Simulation summary

KCr(C2O4)2·2H2O (C2/m)
functional: r²SCAN+U
average Bader volume of K: 21.2 Å³
average Bader volume of Cr: 7.8 Å³
average Bader volume of H: 1.5 Å³
average Bader volume of C: 5.4 Å³
average Bader volume of O: 16.7 Å³

C12H28N6NiO6 (P-1)
functional: r²SCAN+rVV10
average Bader volume of N: 9.3 Å³
average Bader volume of H: 5.7 Å³
average Bader volume of Ni: 9.7 Å³
average Bader volume of C: 7.4 Å³
average Bader volume of O: 15.1 Å³

FeCl3 (P312)
functional: r²SCAN+U+rVV10
average Bader volume of Fe: 9.1 Å³
average Bader volume of Cl: 27.8 Å³

magnesium manganese indium sulfide (MgMnInS4) (Imma)
functional: DFT-r2SCAN
average Bader volume of Mg: 6.6 Å³
average Bader volume of Mn: 10.4 Å³
average Bader volume of In: 14.7 Å³
average Bader volume of S: 28.8 Å³

francium mercury chloride (FrHg5Cl11) (C2/m)
functional: r²SCAN+rVV10
average Bader volume of Fr: 38.7 Å³
average Bader volume of Hg: 22.2 Å³
average Bader volume of Cl: 29.5 Å³

La-Pt compound La3Pt2 (R-3)
functional: DFT-r2SCAN
average Bader volume of La: 25.4 Å³
average Bader volume of Pt: 31.7 Å³

Ti-V-Mo compound Ti3V2Mo3 (Immm)
functional: DFT-r2SCAN
average Bader volume of Ti: 10.8 Å³
average Bader volume of V: 13.2 Å³
average Bader volume of Mo: 21.2 Å³

zinc beryllium oxide (Zn2BeO3) (Imm2)
functional: DFT-r2SCAN
average Bader volume of Zn: 10.0 Å³
average Bader volume of Be: 1.5 Å³
average Bader volume of O: 12.7 Å³

bismuth cadmium oxide (Bi2CdO4) (I41/amd)
functional: DFT-r2SCAN
average Bader volume of Bi: 25.0 Å³
average Bader volume of Cd: 14.9 Å³
average Bader volume of O: 14.3 Å³

CsKAgP (P21/m)
functional: r²SCAN+rVV10
average Bader volume of Cs: 36.4 Å³
average Bader volume of K: 22.3 Å³
average Bader volume of Ag: 26.9 Å³
average Bader volume of P: 36.9 Å³

sodium manganese zirconium selenide (Na3MnZr2Se6) (C2/m)
functional: DFT-r2SCAN
average Bader volume of Na: 9.3 Å³
average Bader volume of Mn: 12.6 Å³
average Bader volume of Zr: 14.0 Å³
average Bader volume of Se: 34.2 Å³

SrIr2Si2 (Fddd)
functional: DFT-r2SCAN
average Bader volume of Sr: 18.0 Å³
average Bader volume of Ir: 26.5 Å³
average Bader volume of Si: 12.7 Å³